crystal	symmetry	system	theory	remark	result
amorphous In-Ga oxide (In:Ga = 1:1)	-	In atom (bonded to 6 O; 3.75 Å from the defect) at interstitial H (charge -1; as H on metal; nearest metals Ga at 1.7 Å, In at 1.8 Å, Ga at 2.7 Å, In at 3.1 Å and Ga at 3.3 Å)	r2SCAN meta-GGA	not checked against measurements; a learned potential made the glass; usually not the lowest form at this charge; includes a lasting rearrangement of the glass; without the cell's charged background, about 0.2 eV higher per unit of positive charge; with the core hole its sign may differ	initial-state In 1s binding energy relative to the average for indium in the defect-free film -0.34 eV; initial-state In 1s core-level binding energy shift relative to the same atom in the defect-free structure 0.06 eV
α-cristobalite SiO2(101) with 4.9 single silanols per nm²	-	band of the wag of CH2 bonded to C and Si (mixed with the rock of CH3 bonded to C; one mode per cell) at the reacting site after the step O-H* + Si(nPr)Cl3 → O-Si(nPr)Cl2* + HCl, 1.6 nm² cell	r2SCAN+rVV10	not checked against measurements; the product may have lower forms	I_IR per cell (E ⊥ surface) 3.8 km/mol
short-circuited Ir(111)/wurtzite Al0.67Sc0.33N(0001)/Ir(111) capacitor	-	8 cation planes thick, ordered alloy with zigzag chains of the rarer cation, fcc Ir strained to fit the film, abrupt single-domain model, polarized from bottom to top, with one N vacancy in the outermost layer at the bottom interface, one per 55 Å², neutral cell, planes counted from the interface that the polarization points away from	r2SCAN+rVV10	not checked against measurements	PDOS of cation plane 7 at the Fermi level 0.0083 per eV per cation; PDOS of cation plane 8 at the Fermi level 0.029 per eV per cation
the aqueous cleavage of the V-O bond of VO(OH)2-OVO(OH)2 (a cluster model of V2O5) by HF2⁻	-	3 further explicit waters, etchant at 1 mol/L, a path on which the metal first binds the new group	ωB97M-V/SMD//B3LYP-D4	this method missed its lab check; the metal has fewer neighbors than in many solids, so may react far more easily than its film; the metal may hold too few waters; ωB97M-V's barriers on metals are below measured ones; forms with a further bridge, which can be much lower, were left out	ΔZPE term of the free-energy barrier ΔG‡ at 25 °C 17.8 kJ mol⁻¹; ΔH_therm contribution to ΔG‡(25 °C) -4.3 kJ mol⁻¹
gas-phase protolysis B(CH3)3 + CH3C(O)OH → B(CH3)2(OC(CH3)(O)) + CH4	-	-	ωB97X-D3(BJ)	-	B-O distance (new bond, first product) 1.40 Å; MBO of the newly formed B–O bond in product 1 1.22; Hirshfeld charge q(B) in the first product 0.25 e; d(H–C) of the new bond in the second product 1.10 Å; MBO(H–C) for the new bond in the second product 1.00
amorphous In2O3	-	O atom (neighbours In at 2.08 Å (which has 4 O), In at 2.11 Å (5 O), In at 2.17 Å (6 O)), defect-free, quenched sample 7, 1 eV broadening, energy scale calibrated to ZnO's measured peak	r2SCAN with half a core hole	not checked against measurements; a learned potential made the glass	peak absorption cross section at the oxygen K edge (1st peak out of 2) 0.91 Mb; O K-edge XAS intensity at the top of peak 2 of 2 (as a cross section) 1.10 Mb
wurtzite GaN	-	pair made of magnesium at the gallium position and silicon at the gallium position, charge 0, C1 symmetry, local vibrational mode: the highest of 9, mainly a stretch of N-Si	r2SCAN meta-GGA	-	fractional contribution to the kinetic energy of the mode from one nitrogen atom located 1.74 Å from the defect silicon 0.68; proportion of the vibrational mode's kinetic energy localised on the silicon of the defect 0.24; inclination to the c axis of the motion of the silicon atom in the defect 70 degrees
HfC	Fm-3m	Zn migration by the vacancy mechanism, on Hf's site, paired with a vacancy of Hf	r2SCAN meta-GGA	not checked against measurements	solute–vacancy binding energy (positive = attractive) 2.41 eV
shorted metal-ferroelectric-metal structure of Pca2_1 HfO2(001) with Au(111) as top and bottom electrodes	-	monodomain ferroelectric 8 cation layers thick, fcc Au strained to be commensurate with it, sharp interfaces, zero of polarization at cubic fluorite	r2SCAN+rVV10	not checked against measurements; an electrode reconstructed	out-of-plane electric field E_z inside the film (negative if antiparallel to P) 0.9 MV/cm
bixbyite Y2O3	-	pair made of calcium at the yttrium position and germanium at the yttrium position, charge +2, spin 1, on the Y site with 6 O at a mean 2.28 Å and the Y site with 6 O at a mean 2.28 Å, about C1 symmetry, nucleus: O with 2 Y at 2.24 to 2.29 Å and 1 Ca at 2.38 Å, with the most spin	PBEsol on HSE06 geometries	-	¹⁷O isotropic hyperfine coupling constant -11.3 MHz; ¹⁷O dipolar hyperfine coupling T (A∥ = a_iso + 2T) -47.1 MHz; C_Q(¹⁷O) -11.2 MHz; Voronoi spin population of the atom 0.652 electrons
Al8SbAs7	F-43m, cubic	iodine at the antimony position, chemically ordered alloy	r2SCAN with HSE06 band edges	-	(0/+2) transition level above the valence band 1.37 eV; (0/+2) transition level below the conduction band 0.29 eV
baddeleyite-type HfO2	-	pair made of magnesium at the hafnium position and titanium at the hafnium position, charge state -2	r2SCAN meta-GGA	such values missed their lab check	O 1s binding energy shift from the defect-free crystal in the initial-state approximation, for one atom 2.9 Å from the defect centre (highest value of 3 site types at this distance) -0.68 eV; O 1s XPS binding energy shift from the pristine host (initial-state approximation, one atom 3.0 Å away from the defect center) -0.59 eV; O 1s XPS binding energy shift from the pristine host (initial-state approximation, one atom 3.2 Å away from the defect center) -0.36 eV; O 1s XPS binding energy shift from the pristine host (initial-state approximation, one atom 3.6 Å away from the defect center) -0.39 eV; O 1s XPS binding energy shift from the pristine host (initial-state approximation, one atom 3.9 Å away from the defect center) -0.88 eV; initial-state O 1s core-level binding-energy shift relative to the perfect crystal (single atom 4.1 Å from the defect center, lower value of the 2 inequivalent sites at that distance) -0.86 eV
V_O near the interface of HfO2/SiO2 on Si0.75Ge0.25(001) pseudomorphically strained to Si	-	2.6 Å into the amorphous SiO2 from interface 1, the upper (001) face of Si0.75Ge0.25 against SiO2, total charge 0, reaction: among the atoms of Si-Si + HF, a step that breaks F-H and forms Hf-O, O-Hf, Si-H and Si-F	HISS	one path at one site in one model; a more direct path may be much lower; the reactants have a lower arrangement; not checked against measurements	forward activation energy 0.86 eV
amorphous Ga-Zn-O with Ga:Zn = 1:5	-	Zn atom (bonded to 4 O; 3.77 Å from the defect) at an O vacancy holding two H (charge 0; as two H on metals; the missing O was bonded to 4 Zn; nearest metals Zn at 1.6 Å, Zn at 2.1 Å, Zn at 2.1 Å, Zn at 2.7 Å and Zn at 3.5 Å)	HSE06 on r2SCAN geometries	such values missed their lab check; a learned potential made the glass; includes a lasting rearrangement of the glass; the sign means little, as η is near 1	⁶⁷Zn quadrupolar coupling constant C_Q -18.5 MHz
regular hafnium–oxygen bond near the interface of HfO2 on silicon(001)	-	1.7 Å into the amorphous HfO2 from interface 1, the upper (001) face of Si against HfO2, total charge 0, reaction: among the atoms of Hf-O + H2O, a step that breaks Si-O, Hf-O and O-H and forms Si-O, Si-O and O-H	HISS	one path at one site in one model; not checked against measurements	ΔE_rxn 1.55 eV
anatase TiO2(001) hydroxylated to 4.7 terminal OH groups/nm²	-	surface O atom (bonded to Ti, and to Zr of the adsorbate; 0.5 Å below the adsorbate-free surface's top heavy atom) beside the adsorbed product of the step O-H* + ZrCl4 → O-ZrCl3* + HCl, at a coverage of 0.78/nm²	PBEsol ΔSCF on r2SCAN+rVV10 geometries	its lab check passed, but had no case like this; the real surface's full reconstruction is left out; the product may have lower forms	BE(O 1s) relative to E_vac of the surface prior to adsorption (single-line experimental calibration) 535.80 eV; O 1s binding energy shift relative to the substrate peak 0.12 eV